Simulation summary

wurtzite aluminum nitride (P6₃mc, #186), Ca incorporated on the Al sublattice paired with Ca incorporated on the Al sublattice, charge -1, spin 1/2, about Cs symmetry, nucleus: N with 4 Al at 1.88 to 1.91 Å, 2.89 Å from the atom with the most spin, mean of 2 alike
functional: r2SCAN on HSE06 geometries
¹⁴N quadrupole coupling constant e²qQ/h: -0.32 MHz
spin-up minus spin-down electron count in the atom's Voronoi cell: 0.018 electrons